Simulation summary

r2SCAN ΔSCF on r2SCAN+rVV10 geometries predicts that a surface Hf atom (bonded to 6 O, and to F of the adsorbate; 2.0 Å below the adsorbate-free surface's top heavy atom; one of 2 alike) beside intact adsorbed MoF6 on hydroxylated monoclinic HfO2(-111) slab carrying 2.3 terminal OH groups, 2.3 bridging OH groups and 2.3 H2O molecules per square nanometer of surface (areal coverage of 0.76 per square nanometer) (remark: its lab check passed, but had no case like this; a bond of the surface opens; less sure for a transition metal in a compound) has a core-level Hf 4f7/2 binding-energy shift (relative to the substrate's own line) of 0.27 eV, an initial-state part of the Hf 4f7/2 shift (relative to the substrate's own line) of 0.08 eV and a final-state (screening) part of the Hf 4f7/2 shift (relative to the substrate's own line) of 0.19 eV.